With r2SCAN+rVV10, we obtain for the etch step (*O)3Si(OH) + H2O(g) + H2O(g) → (*O)2Si(OH)2 + *OH + H2O(g) (H2O breaking the Si-O back bond, with a second H2O as the proton's relay) on α-cristobalite SiO₂(101) with 4.9 NH₂ per nm² (simulation box with 1.63 nm² in-plane area) (remark: the surface is metastable, as it has a lower form) a zero-point correction to the activation barrier (from the adsorbed state) of -0.09 eV, a zero-point correction to the transition-state energy (relative to the separated reactants) of 0.12 eV, a zero-point correction to the co-adsorption energy of both molecules before reaction of 0.21 eV and a zero-point correction to the reaction energy (from the separated reactants to the separated products) of 0.10 eV.
Calculations on the reaction SbH* → Sb* + H* (decomposition of an adsorbed fragment; the group's H moves to a surface Si atom that is two bonds from its site) bridging the two atoms of one dimer (Si and Si) on otherwise clean Si₀.₅Ge₀.₅(001)-(2×1) strained to the Si lattice constant (−2.0%) (slab model with a 2.36 nm² lateral cell) with r2SCAN+rVV10 (remark: one random arrangement of the alloy) yield a zero-point correction to the activation barrier of -0.05 eV and a zero-point correction to the reaction energy of 0.04 eV.
Calculations on the reaction Ge2H6(g) + H* → GeH3* + GeH4(g) (exchange with a surface group; the molecule's Ge atom gives one of its own H atoms to the leaving group, and takes the surface's) at a surface Sn atom next to Ge on H/Ge(001)-(2×1) (slab model with a 2.56 nm² lateral cell) with r2SCAN+rVV10 yield a zero-point correction to the activation barrier (from the adsorbed state) of -0.10 eV, a zero-point correction to the transition-state energy (relative to the separated reactants) of -0.07 eV and a zero-point correction to the adsorption energy before reaction of 0.03 eV.
Calculations on the etch step CH3Cl(g) → CH3 (on 1 Al and 2 Ru) + Cl (on 2 Ru) (CH3Cl breaking its C-Cl bond) on clean (110) surface of RuAl (periodic surface cell, 1.00 nm² in area) with r2SCAN+rVV10 (remark: r2SCAN+rVV10's magnetism here may be an artefact) yield a zero-point correction to the activation barrier (from the adsorbed state) of -0.12 eV, a zero-point correction to the transition-state energy (relative to the separated reactants) of -0.09 eV and a zero-point correction to the adsorption energy before reaction of 0.03 eV.
With r2SCAN+rVV10, we obtain for the reaction AlCl3(g) → AlCl2* + Cl* (dissociative adsorption; AlCl2 goes to the N atom and Cl to the In atom) at two bonded surface atoms (bare In and bare N) on bare InN(101̄0) surface (slab model with a 1.61 nm² lateral cell) (remark: the saddle may be that of another motion) a zero-point correction to the activation barrier (from the adsorbed state) of -0.01 eV and a zero-point correction to the transition-state energy (relative to the separated reactants) of 0.03 eV.
With r2SCAN+rVV10, we obtain for the reaction O-H* + NbCl5 → O-NbCl4* + HCl (first ligand exchange) on (1̄11) surface of monoclinic HfO₂, hydroxylated with 2.3 terminal and 2.3 bridging OH per nm² (simulation box cross-sectional area: 1.31 nm2) (remark: other bonds change too; the saddle covers only part of the step) a zero-point correction to the activation barrier (from the adsorbed state) of -0.01 eV and a zero-point correction to the transition-state energy (relative to the separated reactants) of 0.02 eV.
With r2SCAN+rVV10, we obtain for the ligand transfer F* + SiHCl(CH3)2 → H* + SiFCl(CH3)2, which hands H to a top Zr atom (originally bonded to 5 F and 3 O) on fluorinated m-ZrO₂(1̄11), F areal density 18.0 × 10¹⁴ cm⁻² (periodic surface cell, 1.33 nm² in area) (remark: the starting site has a lower form; the surface is metastable, as it has a lower form) a zero-point correction to the activation barrier (from the adsorbed state) of 0.01 eV, a zero-point correction to the transition-state energy (relative to the separated reactants) of 0.05 eV and a zero-point correction to the adsorption energy before reaction of 0.04 eV.
Calculations on the reaction AlMe2(OiPr) → AlMe(OiPr)* + Me* (dissociative adsorption) on bare Co(0001) (0.84 nm² cell) with r2SCAN+rVV10 (remark: the saddle covers only a later part of the step) yield a zero-point correction to the activation barrier (from the start of the path) of 0.00 eV and a zero-point correction to the transition-state energy (relative to the separated reactants) of -0.02 eV.